## tetragonal Mn-Co-Al compound MnCoAl (space group I4mm, No. 107), fixed MnCoGa cell
WC results
net magnetization: 1.27 μB per atom

## monoclinic W-Ag-Au compound W16AgAu (space group C2/m, No. 12)
EAM (force field) results
cell volume per atom: 16.2 Å3/atom

## monoclinic ZrTi2GeO8 (space group Cm, No. 8)
rSCAN results
remark: doubtful: it includes the strain energy of another functional's geometry
E_form: -3.03 eV/atom

## tetragonal Pd-In-Sn compound Pd2InSn (space group P4/mmm, No. 123)
HSE06 results
remark: without LO-TO splitting
ω_max(Γ): 171 cm-1